Calculations on NbCoGa5 (space group P4/mmm) with r2SCAN yield a R(450 nm) of 47 %, a R(550 nm) of 49 %, a R(633 nm) of 49 % and a R(650 nm) of 49 %.

With r2SCAN, we obtain for Ta4Nb5Pt2 (space group C2/m) a R(450 nm) of 58 %, a R(550 nm) of 63 %, a R(633 nm) of 65 % and a R(650 nm) of 66 %.